Computed values

Formula & Symmetry & Theory & Shear modulus [GPa] & Young's modulus [GPa] & Poisson ratio & Density [g/cm³] & Hydrostatic bulk modulus [GPa] & Universal anisotropy index & experiment \\
\hline
Ti2NbZnC & P4/mmm & r2SCAN & 88.4 & 226 & 0.28 & 6.01 & 171 & 0.68 & - \\
Mg2FeTeO6 & P1 & r2SCAN+U & 69.1 & 180 & 0.31 & 5.03 & 153 & 0.18 & - \\
BaCaPt & P4/nmm & r2SCAN & 11.3 & 30.8 & 0.36 & 6.58 & 36.2 & 0.95 & - \\
Y2FeAgC & P4/mmm & r2SCAN & 55.5 & 140 & 0.26 & 6.26 & 98.3 & 0.92 & - \\
TiTa4B6 & Cmmm & r2SCAN & 235 & 556 & 0.18 & 12 & 292 & 0.09 & - \\
rock-salt PbTe & Fm-3m & r2SCAN+rVV10 & 27.6 & 68.6 & 0.25 & 8.13 & 44.9 & 2.6 & shear modulus = 22 GPa (cubic, polycrystal, 293 K, isotropic average from single-crystal data), Young's modulus = 58 GPa, Poisson's ratio = 0.26, density = 8.15 g/cm³ (altaite, natural mineral), bulk modulus = 39.76 GPa (NaCl-type, 298 K, adiabatic) \\
Ti2TaZn & P4/mmm & r2SCAN & 43.1 & 115 & 0.34 & 8.46 & 120 & 2.3 & - \\
Rh4AgIn5 & P4/mmm & r2SCAN & 39.7 & 109 & 0.37 & 10.6 & 135 & 2.0 & - \\